Relaxed structures from a DFT study of these cases:
- tetrakis(dimethylamido)hafnium adsorbed on a full inhibitor layer of 3-hexyne (bound by hexyne + H* → C6H11*; 2.7 per nm²) on amorphous MoO3 with 4.1 OH per nm² (a model of molybdenum's native oxide)
- the reaction O-[C6H11]* + Hf(NMe2)4 → O-Hf(NMe2)3* + [C6H11]NMe2 (Hf(NMe2)4 = tetrakis(dimethylamido)hafnium) at a full inhibitor layer of 3-hexyne (bound by hexyne + H* → C6H11*; 2.7 per nm²) on amorphous MoO3 with 4.1 OH per nm² (a model of molybdenum's native oxide)
- the reaction Hf(NMe2)4 → Hf(NMe2)3* + NMe2* (Hf(NMe2)4 = tetrakis(dimethylamido)hafnium) at a full inhibitor layer of 3-hexyne (bound by hexyne + H* → C6H11*; 2.7 per nm²) on amorphous MoO3 with 4.1 OH per nm² (a model of molybdenum's native oxide)
- the reaction O-H* + Hf(NMe2)4 → O-Hf(NMe2)3* + HNMe2 (Hf(NMe2)4 = tetrakis(dimethylamido)hafnium) at a full inhibitor layer of 3-hexyne (bound by hexyne + H* → C6H11*; 2.7 per nm²) on amorphous MoO3 with 4.1 OH per nm² (a model of molybdenum's native oxide)
- tetrakis(dimethylamido)hafnium adsorbed on a full inhibitor layer of 3-hexyne (bound by hexyne + H* → C6H11*; 2.7 per nm²), less one molecule per cell, on amorphous MoO3 with 4.1 OH per nm² (a model of molybdenum's native oxide)
- the reaction O-H* + Hf(NMe2)4 → O-Hf(NMe2)3* + HNMe2 (Hf(NMe2)4 = tetrakis(dimethylamido)hafnium) at a full inhibitor layer of 3-hexyne (bound by hexyne + H* → C6H11*; 2.7 per nm²), less one molecule per cell, on amorphous MoO3 with 4.1 OH per nm² (a model of molybdenum's native oxide)
- the reaction Hf(NMe2)4 → Hf(NMe2)3* + NMe2* (Hf(NMe2)4 = tetrakis(dimethylamido)hafnium) at a full inhibitor layer of 3-hexyne (bound by hexyne + H* → C6H11*; 2.7 per nm²), less one molecule per cell, on amorphous MoO3 with 4.1 OH per nm² (a model of molybdenum's native oxide)
- the reaction O-[C6H11]* + Hf(NMe2)4 → O-Hf(NMe2)3* + [C6H11]NMe2 (Hf(NMe2)4 = tetrakis(dimethylamido)hafnium) at a full inhibitor layer of 3-hexyne (bound by hexyne + H* → C6H11*; 2.7 per nm²), less one molecule per cell, on amorphous MoO3 with 4.1 OH per nm² (a model of molybdenum's native oxide)

They can include metastable forms and reference structures, such as a clean host or a free molecule. Learned potentials proposed many of the starting structures, and made any amorphous part.

A slab (C26H60HfMo24N4O75), relaxed in r2SCAN+rVV10 with the first 43 atoms held:
190
Lattice="13 0 0 -6.5 11.2583 0 0 0 32.5" pbc="T T F"
O -2.151 4.494 6
O -0.95 9.185 7.229
O 8.567 1.091 7.396
Mo -2.117 4.834 7.626
O -1.539 6.527 7.747
O 6.435 5.624 7.984
O 9.152 5.327 8.115
O -0.499 4.087 8.322
O 10.257 3.019 8.43
O 5.813 8.746 8.506
O 2.169 2.164 8.592
O 3.189 4.625 8.637
Mo -1.074 8.255 8.609
O 0.763 7.199 8.722
Mo 8.963 1.84 8.828
O 2.924 8.847 8.979
O 7.749 3.328 9.081
Mo 7.602 5.463 9.164
O -2.623 8.65 9.317
O 4.824 2.537 9.488
Mo 2.947 3.269 9.6
O 0.022 9.267 9.84
O 9.829 0.616 9.915
O -0.38 1.605 9.937
O 7.693 7.056 9.885
Mo 1.635 8.255 9.87
Mo -0.291 3.282 9.985
O -5.095 9.765 10.029
O 7.378 1.193 10.089
Mo 6.277 8.704 10.109
O -2.503 11.09 10.23
Mo 6.331 2.698 10.397
O 1.331 3.843 10.587
O 6.424 4.612 10.554
O -1.199 6.78 10.633
O 5.244 7.024 10.683
O 5.21 9.742 10.908
Mo -3.538 9.984 10.949
O 9.081 5.018 10.977
O -1.529 3.874 11.064
O 2.178 7.141 11.236
O 3.85 4.557 11.278
O 2.118 9.838 11.312
O 3.038 2.055 11.469
Mo 9.022 0.256 11.622
O 9.064 2.452 11.732
Mo 4.9 5.764 11.891
O -2.703 8.598 11.985
O 5.971 2.429 12.054
Mo 9.646 4.052 12.306
Mo -1.503 7.235 12.252
O 7.199 8.262 12.358
O -4.09 10.893 12.357
O 10.324 0.204 12.661
O 7.527 0.49 12.849
O 0.159 7.754 12.769
O -2.148 5.762 12.942
O 6.107 5.096 13.045
Mo 2.739 1.693 13.142
O 0.855 2.047 13.067
O 3.914 6.691 13.088
Mo 1.966 7.09 13.206
O 11.08 3.159 13.529
O 4.554 0.735 13.622
O 8.556 4.424 13.612
O 1.473 5.599 13.812
O 3.309 3.074 13.912
Mo 6.281 1.154 13.988
Mo 7.106 8.38 14.084
Mo -0.522 2.364 14.292
O -1.87 7.99 14.43
O 2.196 8.212 14.487
O 5.769 9.452 14.549
O 6.611 2.818 14.638
O 6.876 6.766 14.78
O -4.376 8.956 14.81
Mo 6.675 4.733 14.916
O 2.168 0.718 14.952
O 11.972 0.846 15.002
H 2.834 9.634 14.977
H -2.23 10.698 15.025
O 6.561 0.203 15.347
O 3.298 10.461 15.289
O 0.083 3.339 15.53
O 5.163 4.824 15.623
O -2.485 10.314 15.886
H 2.163 5.492 15.997
Mo -2.617 8.227 15.951
Mo 4.907 10.394 16.172
O 7.777 4.812 16.288
O -3.426 6.687 16.26
Mo -4.353 11.017 16.45
H -0.269 5.758 16.627
H 0.902 9.677 16.736
O -6.086 10.622 16.663
C 0.52 6.46 16.89
C 1.899 5.901 16.976
O -1.155 8.079 17.018
O 4.741 8.918 16.961
H 7.277 7.378 17.057
C 0.177 7.734 17.12
O 10.418 3.97 17.168
H 2.631 6.677 17.204
H 5.054 6.561 17.401
O -3.897 9.172 17.399
O 11.067 0.315 17.539
H 2.073 8.593 17.471
C 1.027 8.901 17.498
H 5.339 2.362 17.621
H 7.096 2.641 17.605
O 2.518 0.829 17.694
Mo 9.346 5.161 17.705
H -0.119 2.027 17.802
H 1.263 3.987 17.75
H 6.447 1.022 17.934
H 2.987 4.302 17.949
C 1.995 4.759 17.989
C 6.294 2.097 18.104
C 7.347 7.727 18.082
H 5.883 5.249 18.234
C 5.379 6.208 18.378
C -4.748 8.67 18.368
C 11.333 0.972 18.696
C -0.662 1.858 18.728
O -2.74 6.177 18.746
O 8.248 4.372 18.93
C 0.666 9.474 18.868
H -0.384 9.768 18.898
H 1.812 5.108 19.009
H 4.488 6.038 18.978
C 6.292 7.234 19.033
H 1.267 10.36 19.077
H 3.892 9.711 19.292
H 9.376 0.762 19.432
H 5.69 8.088 19.364
H -2.615 10.198 19.404
H 1.912 2.423 19.524
N 6.271 2.411 19.519
H -5.062 10.332 19.635
H -0.263 3.699 19.665
H 0.838 8.744 19.661
C -4.581 9.345 19.69
C 10.395 0.569 19.786
H 4.261 1.779 19.752
C -0.216 2.633 19.92
H 6.731 6.811 19.947
H 5.473 0.549 20.133
H -2.589 8.562 20.065
C -3.117 9.518 20.091
C 5.253 1.623 20.198
H 4.261 4.204 20.211
C 4.047 10.353 20.16
C 1.214 2.295 20.35
H 9.013 5.903 20.416
H 7.869 8.774 20.44
H 5.05 10.158 20.548
H 10.457 4.079 20.61
H 10.542 1.209 20.656
H 1.285 1.256 20.681
Hf 7.311 3.71 20.679
H -0.894 2.478 20.762
H 3.322 10.067 20.923
H 7.658 0.605 21.043
H -3.04 9.942 21.094
H 1.529 2.94 21.173
C 4.369 4.652 21.198
H 3.957 5.672 21.155
H 5.192 1.885 21.26
N 9.012 5.428 21.322
H -1.863 5.572 21.273
C -2.646 4.818 21.402
N 5.753 4.652 21.627
H 3.741 4.082 21.902
C 7.965 0.952 22.029
N 8.095 2.396 22.059
H 7.891 6.962 22.229
H -3.35 7.243 22.226
H 8.917 0.464 22.283
C 8.865 6.486 22.332
H 10.477 4.325 22.364
H 7.223 0.597 22.763
C 5.839 5.156 22.982
H 5.542 6.215 23.046
H 8.938 6.059 23.333
C 8.548 2.8 23.373
H 6.849 5.072 23.381
H 8.625 3.885 23.459
H 9.54 2.38 23.608
H 5.174 4.596 23.658
H 7.861 2.458 24.164

A slab (C26H60HfMo24N4O75), relaxed in r2SCAN+rVV10 with the first 43 atoms held:
190
Lattice="13 0 0 -6.5 11.2583 0 0 0 32.5" pbc="T T F"
O -2.151 4.494 6
O -0.95 9.185 7.229
O 8.567 1.091 7.396
Mo -2.117 4.834 7.626
O -1.539 6.527 7.747
O 6.435 5.624 7.984
O 9.152 5.327 8.115
O -0.499 4.087 8.322
O 10.257 3.019 8.43
O 5.813 8.746 8.506
O 2.169 2.164 8.592
O 3.189 4.625 8.637
Mo -1.074 8.255 8.609
O 0.763 7.199 8.722
Mo 8.963 1.84 8.828
O 2.924 8.847 8.979
O 7.749 3.328 9.081
Mo 7.602 5.463 9.164
O -2.623 8.65 9.317
O 4.824 2.537 9.488
Mo 2.947 3.269 9.6
O 0.022 9.267 9.84
O 9.829 0.616 9.915
O -0.38 1.605 9.937
O 7.693 7.056 9.885
Mo 1.635 8.255 9.87
Mo -0.291 3.282 9.985
O -5.095 9.765 10.029
O 7.378 1.193 10.089
Mo 6.277 8.704 10.109
O -2.503 11.09 10.23
Mo 6.331 2.698 10.397
O 1.331 3.843 10.587
O 6.424 4.612 10.554
O -1.199 6.78 10.633
O 5.244 7.024 10.683
O 5.21 9.742 10.908
Mo -3.538 9.984 10.949
O 9.081 5.018 10.977
O -1.529 3.874 11.064
O 2.178 7.141 11.236
O 3.85 4.557 11.278
O 2.118 9.838 11.312
O 3.045 2.054 11.464
Mo 9.005 0.257 11.626
O 9.037 2.463 11.731
Mo 4.911 5.757 11.88
O -2.693 8.599 11.981
O 5.969 2.436 12.052
Mo 9.678 4.037 12.288
Mo -1.48 7.261 12.251
O 7.197 8.258 12.347
O -4.081 10.883 12.357
O 10.316 0.215 12.654
O 0.173 7.776 12.756
O 7.529 0.509 12.864
O -2.086 5.756 12.943
O 0.837 1.95 13.004
O 6.129 5.087 13.044
Mo 2.736 1.689 13.14
O 3.92 6.664 13.09
Mo 1.977 7.071 13.209
O 11.135 3.123 13.457
O 4.554 0.767 13.629
O 8.692 4.449 13.681
O 1.454 5.6 13.835
O 3.247 3.097 13.905
Mo 6.278 1.193 14.001
Mo 7.093 8.388 14.076
Mo -0.526 2.23 14.248
O -1.866 8.046 14.441
H -1.713 5.293 14.546
O 2.192 8.195 14.484
O 5.713 9.397 14.524
O 6.55 2.874 14.626
O 6.915 6.759 14.798
O -4.429 9.038 14.79
O 2.148 0.725 14.926
Mo 6.603 4.795 14.913
O 11.922 0.734 14.959
H 2.811 9.596 14.992
H -2.259 10.712 15.006
O 3.267 10.412 15.333
O 6.555 0.261 15.375
O 0.147 3.151 15.49
O -1.709 5.162 15.517
O 5.148 4.906 15.712
O -2.506 10.343 15.874
Mo -2.628 8.242 15.977
O 9.858 2.86 16.111
H 2.436 5.892 16.136
O -3.592 6.819 16.158
Mo 4.886 10.313 16.2
O 7.822 4.7 16.264
Mo 9.783 4.534 16.401
Mo -4.387 11.034 16.441
O -6.122 10.616 16.637
H 0.603 9.754 16.718
H -0.082 5.694 16.878
O 4.767 8.803 16.934
C 0.634 6.485 17.076
O -1.195 7.951 17.071
C 2.07 6.076 17.152
C 0.172 7.736 17.177
H 1.99 8.796 17.191
H 7.407 7.353 17.296
C 0.942 8.989 17.421
O -3.887 9.255 17.409
H -0.549 2.234 17.532
H 7.435 2.88 17.506
H 1.667 3.975 17.501
O 11.008 0.185 17.592
H 2.694 6.871 17.566
O 2.448 0.874 17.671
H 7.966 1.217 17.686
H 5.067 2.247 17.828
H 5.608 0.567 17.926
H 3.295 4.48 17.963
O 10.164 4.715 18.037
C 2.246 4.785 17.951
H 5.206 6.253 17.989
C 7.717 2.127 18.258
C 7.49 7.773 18.292
H 6.538 5.189 18.436
C 5.438 1.477 18.523
C -0.965 2.049 18.518
C -4.65 8.775 18.476
C 11.248 0.972 18.664
H 8.625 2.478 18.755
C 5.854 5.954 18.816
C 0.805 9.499 18.854
H 1.912 4.911 18.984
H 1.317 10.456 18.97
H -0.241 9.653 19.122
H 4.637 1.263 19.235
N 6.647 1.902 19.197
H -0.41 3.965 19.202
H -2.379 10.144 19.285
C 6.619 7.159 19.351
H 4.174 9.618 19.442
H 1.53 2.375 19.592
C -0.562 2.967 19.621
H 5.235 5.495 19.588
H 1.233 8.787 19.564
H -4.818 10.538 19.639
H 5.902 7.899 19.724
C -4.4 9.527 19.743
H 9.491 0.546 19.762
C 10.576 0.48 19.906
C -2.916 9.637 20.086
H 7.224 6.867 20.218
H -2.468 8.649 20.219
C 4.459 10.299 20.245
C 0.722 2.498 20.315
H 7.99 4.556 20.314
H -1.364 3.061 20.357
H 5.538 10.21 20.392
H 9.712 4.264 20.469
H -4.952 9.038 20.548
H 10.823 1.148 20.731
H 3.501 4.308 20.723
H 0.563 1.534 20.806
H 3.78 2.572 20.865
C 8.782 4.328 21.045
H -2.768 10.211 21.003
H 1.037 3.221 21.07
Hf 6.681 2.386 21.215
H 3.961 9.972 21.16
H 1.295 10.951 21.345
C 3.901 3.527 21.387
N 5.286 3.762 21.738
H 8.853 5.193 21.721
N 8.481 3.1 21.763
H -0.082 9.944 21.802
H 5.105 5.867 21.872
C 0.539 10.794 22.122
N 6.252 0.735 22.327
H 10.472 2.681 22.338
H 3.26 3.493 22.28
C 5.455 5.004 22.459
H 6.507 5.166 22.703
C 9.463 2.774 22.767
H 1.063 10.494 23.042
H -1.933 10.999 23.133
H 9.211 1.829 23.251
C 5.263 0.561 23.366
H 4.886 5.002 23.4
H 4.681 1.474 23.498
H 9.52 3.551 23.544
H 5.733 0.315 24.33

A slab (C26H60HfMo24N4O75), relaxed in r2SCAN+rVV10 with the first 43 atoms held:
190
Lattice="13 0 0 -6.5 11.2583 0 0 0 32.5" pbc="T T F"
O -2.151 4.494 6
O -0.95 9.185 7.229
O 8.567 1.091 7.396
Mo -2.117 4.834 7.626
O -1.539 6.527 7.747
O 6.435 5.624 7.984
O 9.152 5.327 8.115
O -0.499 4.087 8.322
O 10.257 3.019 8.43
O 5.813 8.746 8.506
O 2.169 2.164 8.592
O 3.189 4.625 8.637
Mo -1.074 8.255 8.609
O 0.763 7.199 8.722
Mo 8.963 1.84 8.828
O 2.924 8.847 8.979
O 7.749 3.328 9.081
Mo 7.602 5.463 9.164
O -2.623 8.65 9.317
O 4.824 2.537 9.488
Mo 2.947 3.269 9.6
O 0.022 9.267 9.84
O 9.829 0.616 9.915
O -0.38 1.605 9.937
O 7.693 7.056 9.885
Mo 1.635 8.255 9.87
Mo -0.291 3.282 9.985
O -5.095 9.765 10.029
O 7.378 1.193 10.089
Mo 6.277 8.704 10.109
O -2.503 11.09 10.23
Mo 6.331 2.698 10.397
O 1.331 3.843 10.587
O 6.424 4.612 10.554
O -1.199 6.78 10.633
O 5.244 7.024 10.683
O 5.21 9.742 10.908
Mo -3.538 9.984 10.949
O 9.081 5.018 10.977
O -1.529 3.874 11.064
O 2.178 7.141 11.236
O 3.85 4.557 11.278
O 2.118 9.838 11.312
O 3.038 2.055 11.465
Mo 9.014 0.255 11.625
O 9.057 2.457 11.714
Mo 4.912 5.756 11.884
O -2.709 8.594 11.979
O 5.971 2.435 12.053
Mo 9.671 4.042 12.283
Mo -1.498 7.244 12.254
O 7.199 8.278 12.348
O -4.079 10.891 12.359
O 10.319 0.208 12.662
O 0.174 7.729 12.769
O 7.535 0.512 12.861
O -2.142 5.774 12.944
O 0.828 1.969 13.017
Mo 2.74 1.693 13.141
O 6.118 5.085 13.062
O 3.927 6.671 13.081
Mo 1.977 7.089 13.21
O 11.111 3.094 13.468
O 4.549 0.777 13.641
O 8.632 4.422 13.634
O 3.251 3.103 13.898
O 1.508 5.635 13.919
Mo 6.287 1.188 14.003
Mo 7.12 8.4 14.078
Mo -0.533 2.256 14.249
O -1.807 8.146 14.434
O 2.238 8.274 14.42
O 6.588 2.855 14.639
O 5.744 9.406 14.566
O 6.97 6.768 14.785
O -4.393 9.052 14.774
O 2.129 0.759 14.947
Mo 6.696 4.787 14.905
O 11.954 0.771 14.998
H 2.848 9.636 14.977
H -2.276 10.775 14.988
O 6.566 0.24 15.367
O 3.299 10.438 15.364
O 0.101 3.267 15.471
H -0.783 4.708 15.674
O 5.269 4.895 15.758
O -1.492 5.369 15.843
O -2.506 10.4 15.861
Mo -2.592 8.306 15.953
O -3.531 6.851 16.129
O 7.955 4.728 16.213
Mo 4.913 10.309 16.232
O 10.147 3.059 16.29
H 0.737 9.354 16.333
Mo -4.381 11.069 16.462
Mo 9.911 4.715 16.579
H 2.243 5.405 16.618
O -6.107 10.623 16.67
H 1.998 8.312 16.963
O 4.772 8.806 16.973
O -1.235 8.061 17.142
C 1.057 8.803 17.219
H 7.351 7.492 17.32
O -3.865 9.29 17.388
H 1.391 4.172 17.532
C 0.041 7.754 17.532
O 11.051 0.194 17.624
H 8.011 1.347 17.583
H -0.514 2.244 17.592
H 7.583 3.049 17.607
C 2.098 4.999 17.62
H 5.648 0.773 17.748
O 2.454 0.909 17.692
H 5.147 2.465 17.858
H 3.053 4.596 17.966
H 5.401 6.097 18.111
H 2.016 10.52 18.107
C 0.241 6.593 18.168
C 7.813 2.193 18.26
O 10.043 4.907 18.259
H -0.623 5.954 18.326
C 7.556 7.819 18.335
C 1.275 9.768 18.382
C 5.504 1.608 18.452
H 6.853 5.171 18.486
C -4.53 8.774 18.5
C -0.906 2.031 18.583
C 1.582 6.079 18.58
H 2.31 6.892 18.64
C 11.317 0.944 18.715
H 0.354 10.288 18.655
H 8.736 2.427 18.796
C 6.113 5.858 18.905
H 4.701 1.324 19.137
H -2.096 9.962 19.134
N 6.726 1.918 19.165
H -0.509 3.964 19.32
H 1.633 9.233 19.265
H 1.641 2.636 19.446
C 6.782 7.129 19.421
H 4.346 9.556 19.447
H 1.501 5.655 19.588
C -0.501 2.936 19.694
H 5.579 5.332 19.699
H 9.595 0.432 19.83
H 6.013 7.802 19.817
C -4.101 9.43 19.771
H -4.467 10.466 19.764
C 10.683 0.404 19.957
H -2.182 8.428 20.003
C -2.584 9.443 19.961
C 0.892 2.608 20.239
H 7.441 6.893 20.263
C 4.63 10.231 20.255
H 5.716 10.181 20.367
H -1.229 2.903 20.507
H 8.121 4.452 20.463
H -4.595 8.927 20.605
H 0.909 1.606 20.674
H 9.827 4.114 20.676
H 3.622 4.281 20.718
H 10.918 1.061 20.794
H 3.817 2.529 20.824
H -2.318 9.964 20.882
H 1.175 3.324 21.013
Hf 6.729 2.257 21.209
C 8.873 4.17 21.214
H 4.172 9.869 21.178
H 1.346 10.856 21.159
C 3.964 3.464 21.374
H 0.004 9.783 21.556
N 5.343 3.627 21.78
N 8.519 2.914 21.855
H 8.934 4.997 21.938
C 0.599 10.631 21.927
H 5.253 5.734 21.97
N 6.28 0.537 22.203
H 3.29 3.438 22.243
H 10.48 2.448 22.493
C 5.537 4.838 22.545
H 6.583 4.944 22.839
H 1.136 10.292 22.826
C 9.452 2.52 22.88
H -1.864 10.717 22.986
C 5.311 0.289 23.245
H 9.176 1.547 23.292
H 4.703 1.179 23.419
H 4.927 4.836 23.46
H 9.477 3.245 23.707
H 5.797 0.019 24.194

A slab (C18H36Mo24O75), relaxed in r2SCAN+rVV10 with the first 43 atoms held:
153
Lattice="13 0 0 -6.5 11.2583 0 0 0 30" pbc="T T F"
O -2.151 4.494 6
O -0.95 9.185 7.229
O 8.567 1.091 7.396
Mo -2.117 4.834 7.626
O -1.539 6.527 7.747
O 6.435 5.624 7.984
O 9.152 5.327 8.115
O -0.499 4.087 8.322
O 10.257 3.019 8.43
O 5.813 8.746 8.506
O 2.169 2.164 8.592
O 3.189 4.625 8.637
Mo -1.074 8.255 8.609
O 0.763 7.199 8.722
Mo 8.963 1.84 8.828
O 2.924 8.847 8.979
O 7.749 3.328 9.081
Mo 7.602 5.463 9.164
O -2.623 8.65 9.317
O 4.824 2.537 9.488
Mo 2.947 3.269 9.6
O 0.022 9.267 9.84
O 9.829 0.616 9.915
O -0.38 1.605 9.937
O 7.693 7.056 9.885
Mo 1.635 8.255 9.87
Mo -0.291 3.282 9.985
O -5.095 9.765 10.029
O 7.378 1.193 10.089
Mo 6.277 8.704 10.109
O -2.503 11.09 10.23
Mo 6.331 2.698 10.397
O 1.331 3.843 10.587
O 6.424 4.612 10.554
O -1.199 6.78 10.633
O 5.244 7.024 10.683
O 5.21 9.742 10.908
Mo -3.538 9.984 10.949
O 9.081 5.018 10.977
O -1.529 3.874 11.064
O 2.178 7.141 11.236
O 3.85 4.557 11.278
O 2.118 9.838 11.312
O 3.035 2.053 11.455
Mo 9.015 0.254 11.623
O 9.055 2.457 11.719
Mo 4.915 5.755 11.885
O -2.709 8.593 11.98
O 5.966 2.438 12.053
Mo 9.666 4.044 12.288
Mo -1.501 7.24 12.256
O 7.168 8.271 12.362
O -4.088 10.892 12.354
O 10.317 0.207 12.664
O 7.522 0.501 12.846
O 0.17 7.726 12.779
O -2.144 5.768 12.943
O 0.828 2.001 13.002
Mo 2.733 1.695 13.133
O 6.113 5.076 13.071
O 3.93 6.671 13.076
Mo 1.973 7.08 13.212
O 11.101 3.108 13.477
O 4.545 0.761 13.608
O 8.62 4.426 13.631
O 3.27 3.096 13.887
O 1.51 5.613 13.895
Mo 6.274 1.183 13.977
Mo 7.1 8.382 14.093
Mo -0.53 2.274 14.24
O -1.834 8.109 14.44
O 2.245 8.239 14.443
O 6.586 2.854 14.617
O 5.731 9.382 14.602
O 6.96 6.742 14.792
O -4.409 9.031 14.778
O 2.129 0.757 14.919
Mo 6.695 4.765 14.917
O 11.964 0.777 14.966
H 2.876 9.633 14.987
H -2.291 10.751 14.951
O 6.549 0.247 15.343
O 3.307 10.449 15.36
O 0.099 3.271 15.476
H -0.788 4.693 15.745
O 5.255 4.874 15.747
O -2.515 10.391 15.831
O -1.487 5.358 15.938
Mo -2.609 8.3 15.963
H 0.79 9.319 16.144
O 7.932 4.714 16.222
O -3.544 6.843 16.184
O 10.094 3.062 16.325
Mo 4.914 10.352 16.252
Mo -4.373 11.081 16.449
H 2.322 5.573 16.545
Mo 9.897 4.717 16.642
O -6.104 10.654 16.659
O 4.751 8.876 17.04
O -1.243 8.103 17.14
H 1.998 8.685 17.245
C 0.966 9.033 17.183
H 7.245 7.618 17.279
O -3.864 9.312 17.394
H 1.475 4.349 17.48
C 0.062 7.897 17.516
O 11.063 0.288 17.595
H -0.322 2.192 17.602
C 2.191 5.171 17.551
O 2.471 0.937 17.658
H 1.434 11.053 17.778
H 3.147 4.761 17.882
H 5.288 6.242 18.024
H -0.262 10.636 17.984
C 0.341 6.74 18.129
C 0.755 10.253 18.08
O 9.998 4.877 18.323
H -0.49 6.055 18.273
C 7.458 7.921 18.3
C 1.698 6.259 18.514
H 2.418 7.081 18.543
C -4.57 8.812 18.492
C -0.813 2.071 18.564
H 6.664 5.277 18.564
C 11.295 1.074 18.673
C 5.93 6.022 18.878
H 0.938 10.006 19.128
H -0.41 4.02 19.241
H -1.993 9.559 19.311
H 1.735 2.695 19.391
C 6.616 7.293 19.369
H 1.648 5.845 19.528
H 3.993 9.784 19.456
H 9.426 0.785 19.614
C -0.406 3.004 19.65
H 5.312 5.581 19.662
H 5.849 8.008 19.691
C -4.106 9.396 19.783
H -4.266 10.482 19.753
C 10.486 0.662 19.861
H -2.436 8.036 20.082
C -2.631 9.111 20.072
C 0.994 2.69 20.191
H 7.223 7.074 20.252
C 4.255 10.469 20.263
H -1.132 3.003 20.464
H 5.311 10.322 20.498
H -4.737 9.007 20.584
H 10.701 1.336 20.69
H 1.015 1.701 20.652
H 1.289 3.425 20.942
H -2.342 9.524 21.039
H 3.668 10.198 21.142

A slab (C18H36Mo24O75), relaxed in r2SCAN+rVV10 with the first 43 atoms held:
153
Lattice="13 0 0 -6.5 11.2583 0 0 0 30" pbc="T T F"
O -2.151 4.494 6
O -0.95 9.185 7.229
O 8.567 1.091 7.396
Mo -2.117 4.834 7.626
O -1.539 6.527 7.747
O 6.435 5.624 7.984
O 9.152 5.327 8.115
O -0.499 4.087 8.322
O 10.257 3.019 8.43
O 5.813 8.746 8.506
O 2.169 2.164 8.592
O 3.189 4.625 8.637
Mo -1.074 8.255 8.609
O 0.763 7.199 8.722
Mo 8.963 1.84 8.828
O 2.924 8.847 8.979
O 7.749 3.328 9.081
Mo 7.602 5.463 9.164
O -2.623 8.65 9.317
O 4.824 2.537 9.488
Mo 2.947 3.269 9.6
O 0.022 9.267 9.84
O 9.829 0.616 9.915
O -0.38 1.605 9.937
O 7.693 7.056 9.885
Mo 1.635 8.255 9.87
Mo -0.291 3.282 9.985
O -5.095 9.765 10.029
O 7.378 1.193 10.089
Mo 6.277 8.704 10.109
O -2.503 11.09 10.23
Mo 6.331 2.698 10.397
O 1.331 3.843 10.587
O 6.424 4.612 10.554
O -1.199 6.78 10.633
O 5.244 7.024 10.683
O 5.21 9.742 10.908
Mo -3.538 9.984 10.949
O 9.081 5.018 10.977
O -1.529 3.874 11.064
O 2.178 7.141 11.236
O 3.85 4.557 11.278
O 2.118 9.838 11.312
O 3.048 2.048 11.445
Mo 9.01 0.257 11.628
O 9.043 2.46 11.746
Mo 4.911 5.757 11.879
O -2.701 8.594 11.981
O 5.969 2.439 12.052
Mo 9.674 4.043 12.297
Mo -1.486 7.256 12.253
O 7.158 8.25 12.358
O -4.087 10.885 12.352
O 10.32 0.208 12.655
O 0.169 7.775 12.766
O 7.529 0.503 12.867
O -2.087 5.754 12.948
O 0.848 1.982 12.987
Mo 2.737 1.689 13.124
O 6.125 5.078 13.05
O 3.923 6.664 13.081
Mo 1.969 7.074 13.206
O 11.141 3.155 13.481
O 4.566 0.742 13.592
O 8.686 4.457 13.683
O 1.464 5.598 13.837
O 3.283 3.085 13.885
Mo 6.27 1.198 13.984
Mo 7.058 8.381 14.088
Mo -0.502 2.268 14.249
O -1.893 8.02 14.44
O 2.218 8.193 14.478
O 5.704 9.41 14.548
O 6.514 2.896 14.607
H -1.702 5.222 14.631
O 6.854 6.75 14.806
O -4.452 9.016 14.79
O 2.169 0.718 14.886
Mo 6.544 4.789 14.932
O 11.944 0.771 14.953
H 2.869 9.587 15.003
H -2.256 10.664 14.956
O 3.299 10.42 15.333
O 6.545 0.305 15.378
O 0.188 3.183 15.483
O -1.735 5.124 15.602
O 5.072 4.908 15.697
O -2.5 10.313 15.832
Mo -2.671 8.212 15.969
O 9.699 2.868 16.132
H 2.402 5.966 16.15
O -3.647 6.79 16.149
H 0.791 9.522 16.209
Mo 4.905 10.377 16.229
O 7.734 4.712 16.28
Mo 9.71 4.539 16.442
Mo -4.356 11.042 16.415
O -6.096 10.65 16.618
O 4.783 8.89 17.011
H -0.074 5.702 17.052
O -1.248 7.901 17.061
C 2.077 6.154 17.18
C 0.63 6.522 17.153
C 0.127 7.763 17.159
C 0.842 9.07 17.205
H 7.412 7.366 17.335
H 1.898 8.871 17.399
O -3.874 9.274 17.406
O 11.005 0.306 17.55
H 2.694 6.978 17.546
O 2.486 0.903 17.62
H 1.747 4.053 17.584
H -0.011 1.818 17.796
H 3.384 4.602 17.934
C 2.332 4.883 17.986
H 5.169 6.355 17.996
H -0.748 10.33 17.961
O 10.045 4.686 18.087
C 0.276 10.06 18.216
H 0.866 10.977 18.204
C 7.462 7.846 18.306
C 11.08 1.324 18.447
C -0.8 2.057 18.503
C -4.677 8.849 18.471
H 8.997 1.535 18.575
H 6.429 5.292 18.631
C 5.751 6.11 18.887
H -0.259 4.045 18.958
H 2.064 5.017 19.037
H 0.286 9.651 19.229
C 9.837 1.421 19.269
C 6.526 7.332 19.363
H -2.505 10.457 19.358
C -0.496 3.121 19.497
H 5.819 8.123 19.64
H 3.111 10.538 19.555
H -4.963 10.648 19.561
H 5.062 5.754 19.653
C -4.494 9.666 19.708
H 1.572 2.499 19.754
H 9.876 2.332 19.866
H -1.364 3.345 20.117
C -3.032 9.864 20.103
C 9.629 0.192 20.154
H -2.518 8.906 20.2
H 7.083 7.088 20.274
C 0.701 2.731 20.37
H -5.047 9.179 20.513
H 8.682 0.258 20.691
H 10.434 0.1 20.885
H 0.469 1.847 20.968
H 0.968 3.542 21.048
H -2.964 10.39 21.056
